1. F-43m GaN(110) on R-3m TlSbTe2(10-14): r²SCAN+rVV10 work of separation 1.05 J/m², minimum interfacial distance 2.25 Å, interfacial dipole 0.56 eV
2. I41/amd CaCrO4(110) on Pnma SrCaSi(100): r²SCAN+rVV10 work of separation 2.03 J/m², minimum interfacial distance 2.17 Å, interfacial dipole 3.45 eV
3. cubic Rb₂SnCl₆(111) on top of cubic ThO₂(111): r²SCAN+rVV10 work of separation 0.44 J/m², minimum interfacial distance 2.75 Å, interfacial dipole -0.59 eV
4. orthorhombic Ga(100) on top of orthorhombic SrSn(010): r²SCAN+rVV10 work of separation 1.11 J/m², minimum interfacial distance 2.99 Å, contact potential difference (CPD) 2.40 eV
5. cubic CsF(100) on top of cubic PbSe(100): r²SCAN+rVV10 work of separation 0.36 J/m², minimum interfacial distance 3.07 Å, interfacial dipole -1.57 eV
6. Fd-3m Y2Ti2O7(110) on P4mm BaTiO3(110): r²SCAN+rVV10 work of separation 1.30 J/m², minimum interfacial distance 1.77 Å, interfacial dipole -0.06 eV
7. Cr(110) coating on corundum-structured Al₂O₃(011̄2): r²SCAN+rVV10 (remark: this method failed a lab check: a work of adhesion's change between two substrates) work of separation 1.85 J/m², W_ad (capped at 2γ_metal) 1.85 J/m², equilibrium wetting angle θ_eq 114 ° [experiment: Cr on Al2O3: work of adhesion 2.02 J/m² (single crystal, (0001) face, liquid metal)]
8. cubic YPt₂(111) on top of cubic TaIr₃(111): r²SCAN+rVV10 work of separation 4.37 J/m², minimum interfacial distance 2.57 Å, contact potential difference (CPD) -1.69 eV
9. orthorhombic Ga(001) on top of tetragonal BaO₂(001): r²SCAN+rVV10 (remark: this method failed a lab check: work of separation) work of separation 2.75 J/m²
10. monoclinic NiWO₄(010) on top of rhombohedral MnTiO₃(0001): r²SCAN+rVV10 work of separation 0.99 J/m², minimum interfacial distance 2.02 Å, interfacial dipole 0.71 eV
11. orthorhombic CoAsS(010) on top of cubic PtP₂(100): r²SCAN+rVV10 work of separation 2.86 J/m², minimum interfacial distance 2.25 Å, interfacial dipole -0.28 eV
12. Be(0001) on La2SiO5(−101) (X1 oxyorthosilicate structure): r²SCAN+rVV10 (remark: this method failed its lab check) work of separation 0.88 J/m², W_ad (capped at 2γ_metal) 0.88 J/m², equilibrium wetting angle θ_eq 124 °
13. P63/mmc Pt2B(0001) on Pca21 HfO2(210): r²SCAN+rVV10 (remark: this method failed a lab check: work of separation) work of separation 1.38 J/m²
14. rhombohedral PtCoO₂(011̄2) on top of orthorhombic FeSe₂(101): r²SCAN+rVV10 (remark: this method failed a lab check: work of separation) work of separation 1.23 J/m²
15. cubic CoSi₂(110) on top of tetragonal InBi(001): r²SCAN+rVV10 work of separation 1.08 J/m², minimum interfacial distance 2.45 Å, contact potential difference (CPD) 0.54 eV
16. hexagonal YGa₂(0001) on top of cubic PbS(111): r²SCAN+rVV10 (remark: this method failed a lab check: work of separation) work of separation 2.39 J/m²
17. tetragonal ZnCN₂(110) on top of tetragonal InGaAs₂(100) [zincblende (110)]: r²SCAN+rVV10 work of separation 0.71 J/m², minimum interfacial distance 2.35 Å, interfacial dipole 0.60 eV
18. Fm-3m Au(111) on P-31m Ta2N(0001): r²SCAN+rVV10 work of separation 4.72 J/m², minimum interfacial distance 2.79 Å, contact potential difference (CPD) 0.18 eV
19. Cmcm ZrSi2(010) on P-3m1 TiTe2(0001): r²SCAN+rVV10 work of separation 1.58 J/m², minimum interfacial distance 2.86 Å, contact potential difference (CPD) -1.59 eV
20. hexagonal Zr₂InN(0001) on top of rhombohedral Bi₂Te₃(0001): r²SCAN+rVV10 (remark: this method failed a lab check: work of separation) work of separation 2.22 J/m²
21. Ru(0001) coating on CaWO₄(001): r²SCAN+rVV10 (remark: this method failed a lab check: a work of adhesion's change between two substrates) work of separation 0.96 J/m², W_ad (capped at 2γ_metal) 0.96 J/m², equilibrium wetting angle θ_eq 135 °
22. hexagonal MoP(101̄0) on top of tetragonal TeO₂(110): r²SCAN+rVV10 (remark: this method failed a lab check: work of separation) work of separation 0.69 J/m²
23. Pmc21 AlInN2(100) [wurtzite (11-20)] on I-42d CuBSe2(101): r²SCAN+rVV10 work of separation 1.37 J/m², minimum interfacial distance 1.85 Å, interfacial dipole -0.42 eV
24. I4/mcm Hf2Ge(112) on P63mc BeO(0001)A: r²SCAN+rVV10 (remark: this method failed a lab check: work of separation) work of separation 2.35 J/m²
25. NiAl(110) on LaScO3(100) (orthorhombic perovskite structure): r²SCAN+rVV10 (remark: this method failed a lab check: a work of adhesion's change between two substrates) work of separation 1.54 J/m², W_ad (capped at 2γ_metal) 1.54 J/m², equilibrium wetting angle θ_eq 103 °
26. hexagonal Hf₅Si₃(101̄0) on top of cubic Dy₂O₃(110): r²SCAN+rVV10 (remark: this method failed a lab check: work of separation) work of separation 2.19 J/m²
27. tetragonal TmOI(001) on top of orthorhombic LaFeO₃(100): r²SCAN+rVV10 work of separation 0.36 J/m², minimum interfacial distance 3.39 Å, interfacial dipole -0.36 eV
28. Co(0001) coating on LaScO₃(001): r²SCAN+rVV10 (remark: this method failed a lab check: a work of adhesion's change between two substrates) work of separation 1.51 J/m², W_ad (capped at 2γ_metal) 1.51 J/m², equilibrium wetting angle θ_eq 114 °
29. rhombohedral Bi₄Se₃(0001) on top of monoclinic ScAl₃N₄(010) [wurtzite (11-20)]: r²SCAN+rVV10 (remark: this method failed a lab check: work of separation) work of separation 0.66 J/m²
30. trigonal Sb₂Te(0001) on top of orthorhombic Cu₃Sn(021): r²SCAN+rVV10 work of separation 0.74 J/m², minimum interfacial distance 2.60 Å, contact potential difference (CPD) -0.33 eV
31. cubic SrF₂(110) on top of orthorhombic AlInN₂(100) [wurtzite (11-20)]: r²SCAN+rVV10 work of separation 1.05 J/m², minimum interfacial distance 1.78 Å, interfacial dipole -2.60 eV
32. TiO₂(112) [I4₁/amd] on top of orthorhombic Sb₂Se₃(100): r²SCAN+rVV10 work of separation 0.23 J/m², minimum interfacial distance 2.57 Å, interfacial dipole 0.55 eV